DFT results

Al3P2As [Cm] was studied in optPBE-vdW (remark: doubtful: it includes the strain energy of another functional's geometry), where its E_form equals -0.66 eV atom⁻¹.
Within PBEsol+SOC, PtTe5 [P2/m] (remark: doubtful: it includes the strain energy of another functional's geometry) is found to have an E_form of -0.15 eV atom⁻¹.
Within DFT-PBEsol, HfPSe [Immm] is found to have an E_form of -1.18 eV atom⁻¹.
Pb4Cd2Se3STe2 [Cm] was studied in AM05 (remark: doubtful: it includes the strain energy of another functional's geometry), where its E_form equals -0.43 eV atom⁻¹.
KLiS [P-6m2] was studied in DFT-PBEsol, where its E_form equals -1.19 eV atom⁻¹.
Within DFT (LDA), CoPdAg2In [P3m1] (remark: doubtful: it includes the strain energy of another functional's geometry) is found to have an E_form of 0.27 eV atom⁻¹.
SrCu4Sb2 [R-3m] was studied in DFT (LDA), where its E_form equals -0.23 eV atom⁻¹.
Within DFT-PBEsol, Rb4SiCN4 [C2/m] is found to have an E_form of -0.28 eV atom⁻¹.
Ga4N3P [Cm] was studied in DFT (LDA), where its E_form equals -0.42 eV atom⁻¹.
Within DFT-PBEsol, HfTaAl2 [Cmmm] is found to have an E_form of -0.28 eV atom⁻¹.
SrAu2In5 [C2/m] was studied in DFT-HSE06, where its E_form equals -0.38 eV atom⁻¹.
RbCoSe2 [I-4m2] was studied in DFT (LDA), where its E_form equals -0.50 eV atom⁻¹.
YRu2GaSi [I4mm] was studied in DFT-PBEsol, where its E_form equals -0.67 eV atom⁻¹.
GaAl2NP2 [Imm2] was studied in r²SCAN+D3(BJ) (remark: doubtful: it includes the strain energy of another functional's geometry), where its E_form equals -0.70 eV atom⁻¹.
W2RuIr [I4/mmm] was studied in DFT-r2SCAN, where its E_form equals -0.12 eV atom⁻¹.
Within DFT-r2SCAN, Ga4InSb5 [Imm2] is found to have an E_form of -0.22 eV atom⁻¹.
NbCu2Zn3 [P4/mmm] was studied in DFT-r2SCAN, where its E_form equals -0.11 eV atom⁻¹.
Within PET-MAD-S 1.6 (machine-learned potential), Cu2ZnSiS2Te2 [C2] is found to have an E_form of -0.44 eV atom⁻¹.
Within r²SCAN+rVV10+SOC, orthorhombic caesium tin bromide is found to have an E_form of -1.55 eV atom⁻¹.
Within DFT-HSE06, In5PAsSb3 [R3m] is found to have an E_form of -0.23 eV atom⁻¹.
Within DFT-PBEsol, chalcopyrite magnesium germanium diarsenide is found to have an E_form of -0.23 eV atom⁻¹.
Within DFT-r2SCAN, Ir6Zn3ZrAl2 [Immm] is found to have an E_form of -0.69 eV atom⁻¹.
Ba2Y2O5 [C2/m] was studied in MACE-MPA-0 (machine-learned potential), where its E_form equals -3.18 eV atom⁻¹.
Within r²SCAN+SOC, LuIn3C6N12 [R3] is found to have an E_form of -0.29 eV atom⁻¹.